SCAN run on tetragonal W2IrCo (I4/mmm), fixed W2IrRh cell finished: net magnetic moment μ = 0.09 Bohr magnetons per atom
MS1 run on trigonal Ni3Co2Cu (P-3m1) finished: net magnetic moment μ = 0.94 Bohr magnetons per atom
PBEsol+SOC run on monoclinic Fe2CoNi3 (P2/m), fixed Fe2CoPt3 cell finished: net magnetic moment μ = 1.64 Bohr magnetons per atom
LDA run on rhombohedral TiVMo2O6 (R3), +3.6% biaxial (0001) strain at constant perpendicular cell length (remark: doubtful) finished: net magnetic moment μ = 0.10 Bohr magnetons per atom
HSE06 run on hexagonal Mn3Pb (P63/mmc) finished: net magnetic moment μ = 3.23 Bohr magnetons per atom
HSE06 run on tetragonal Ag2CdVTe4 (I-42m), -1.5% [001] uniaxial strain finished: net magnetic moment μ = 0.13 Bohr magnetons per atom
mTASK run on monoclinic FeCo3Ni2 (P2/m) finished: net magnetic moment μ = 1.69 Bohr magnetons per atom
r2SCAN run on L10 manganese aluminum finished: net magnetic moment μ = 1.35 Bohr magnetons per atom
HSE06 run on tetragonal NaPVO4 (I-4), fixed NaBVO4 cell finished: net magnetic moment μ = 0.43 Bohr magnetons per atom
PBEsol run on orthorhombic FePb (Cmmm) finished: net magnetic moment μ = 1.11 Bohr magnetons per atom
BLYP run on tetragonal Nb10FeCo (I4/mmm) finished: net magnetic moment μ = 0.08 Bohr magnetons per atom
r2SCAN+SOC run on cubic TiPdCoGa (F-43m) finished: net magnetic moment μ = 0.47 Bohr magnetons per atom
r2SCAN run on monoclinic CaMnSe2O8 (C2/m) finished: net magnetic moment μ = 0.42 Bohr magnetons per atom
mBEEF run on Sr2Cr3As2O2 (I-4m2), at 8 GPa finished: net magnetic moment μ = 0.34 Bohr magnetons per atom
r2SCAN run on orthorhombic Mn3Sn2Al (Cmmm) (remark: not the ground state; doubtful: two programs disagree under PBEsol) finished: net magnetic moment μ = 1.81 Bohr magnetons per atom
HSE03 run on monoclinic CuBrCl (P21/m) (remark: doubtful) finished: net magnetic moment μ = 0.33 Bohr magnetons per atom
optB88-vdW run on MgCdMn4Te6 (P3m1) (remark: not the ground state) finished: net magnetic moment μ = 1.66 Bohr magnetons per atom
N12 run on trigonal CrHfAs2 (P-3m1), +2% biaxial (0001) strain at constant perpendicular cell length finished: net magnetic moment μ = 0.00 Bohr magnetons per atom
PBEsol+SOC run on tetragonal SrCoCu2O4 (P4/mmm) finished: net magnetic moment μ = 0.20 Bohr magnetons per atom
vdW-DF-cx run on BaSrMn2Sn2Sb2 (Amm2) finished: net magnetic moment μ = 0.99 Bohr magnetons per atom
optB86b-vdW run on tetragonal Fe5Al4Si (P4/mmm), -3% isotropic strain within the (110) plane finished: net magnetic moment μ = 0.21 Bohr magnetons per atom
r2SCAN+rVV10 run on MnHfN2 (P3m1), on the lattice of ZnHfN2 finished: net magnetic moment μ = 1.24 Bohr magnetons per atom
PBEsol run on tetragonal MnIr3 (P4/mmm) (remark: not the ground state) finished: net magnetic moment μ = 0.00 Bohr magnetons per atom
PBEsol+SOC run on trigonal Ba3FeBi2O9 (P-3m1), P = 6 GPa finished: net magnetic moment μ = 0.28 Bohr magnetons per atom